Calculated properties

| compound | functional | remark | result |
|---|---|---|---|
| protonolysis reaction RhCl₃(g) + N₂H₄(g) → Rh(NH₂NH)Cl₂(g) + HCl(g) | CCSD(T)//ωB97X-D3(BJ) | the same calculation in ωB97M-V missed its lab check on transition metals' reaction enthalpies; a ground state's spin is unsure | enthalpy change of the reaction at 298 K -115.5 kJ/mol |
| non-crystalline In-Ga-Zn oxide with In, Ga and Zn in a 3:2:1 molar ratio | HSE06 | a learned potential made the glass; this method's gaps are too narrow, to judge by measurements; larger cells give narrower gaps | theoretical Eg (incl. band tails) 2.41 eV |